[r²SCAN] H_i in a-In-Zn-O (In:Zn = 1:1), 162-atom supercell, sample 3, EF at the CBM, referenced to ½H₂ (remark: a learned potential made the glass; the activation energy is too high, to judge by measurements): E_f + Em (lowest formation energy, long-range migration barrier), q = +1 = -0.28 eV
[ωB97X-D3(BJ)] gaseous Y(OH)2⁻, singlet, anion of: dihydroxoyttrium: r(Y-O) (center to ligand) = 2.040 Å, O–Y–O interatomic angle = 119 °
[HSE] InGaZnO4 (P2/m), Sn on Ga's site next to interstitial H, with its cations ordered, net spin 1 μB at charge +1 and 0 μB at charge 0, in a metastable form at charge 0 (remark: one charge is never the lowest (negative U); the pair isn't bound at some charges): donor level (+/0) above Ev = 2.61 eV, donor level (+/0) below Ec = 0.41 eV
[r²SCAN] wurtzite GaN, Nᵢ–Hᵢ, charge 0, C1 symmetry, local vibrational mode: the 7th highest of 8, in a phonon gap (remark: its lab check passed, but had no case like this): harmonic frequency shift on replacing the defect's hydrogen with deuterium = -9.3 cm^-1, harmonic frequency ratio r = ω(H)/ω(D) for deuterium substitution of the defect's hydrogen = 1.020, change in harmonic vibrational frequency on ¹⁵N labelling of the ¹⁴N atom of the defect = -3.7 cm^-1, ν_harm(¹⁵N) − ν_harm(¹⁴N) for substitution of one N at a distance of 1.02 Å from the defect H = -6.7 cm^-1